Computed values

Calculations on AlAs2Hf5Zr in Amm2 with HSE06 yield an average DOS within approximately ±0.2 eV of the Fermi level of 0.208 states/eV per atom.
With r²SCAN, we obtain for YbSe in Pm-3m (remark: without LO-TO splitting) a highest optical phonon frequency at Γ of 74 cm^-1.
Calculations on MoSi2-type AlCr2 (at 6 GPa) with r²SCAN yield an average DOS within approximately ±0.2 eV of the Fermi level of 0.773 states/eV per atom and a mean magnitude of the group velocity on the Fermi surface of 3.040 10⁵ m/s.
With r²SCAN, we obtain for AlHf5 in P-62m a V/N of 21 A^3/atom.
With r²SCAN, we obtain for AlGaLaPbZn in P4mm a V/N of 23 A^3/atom.
Calculations on Hf5Se4 in I4/m with PBEsol yield a ΔEf of -1.0 eV/atom.
Calculations on GaIn7S4Se4 in P3m1 ((0001) plane strained biaxially by +1.5%) with r2SCAN+D3(BJ) yield a relative change in the (0001) interplanar spacing of -1.078 %.
With r²SCAN, we obtain for Al4IrNi2Pt in I4mm an average DOS within approximately ±0.2 eV of the Fermi level of 0.435 states/eV per atom, an arithmetic mean of the Voigt and Reuss shear moduli of 64.81 GPa, a polycrystalline Young's modulus (Hill) of 175.2 GPa, a single-crystal elastic constant C11 of 312.9 GPa, a single-crystal elastic constant C12 of 101.1 GPa and a single-crystal elastic constant C13 of 180.9 GPa.